| compound | system | functional | remark | free-surface segregation energy from a substitutional site in bulk NiSi2 (negative if bound), solute on the NiSi2 fracture surface [eV] |
|---|---|---|---|---|
| S substituting for Si at the coincidence interface of Si-terminated NiSi2(111) with Ti-terminated TiN(111) | interfacial solute density of one atom per 0.88 nm², 7:12 surface cells in coincidence at 10.9°, TiN side strained by -2.8% and -2.8% | r²SCAN | not checked against measurements; an idealized interface, with no sites tried inside the TiN; the conductor would break within itself first | -1.60 |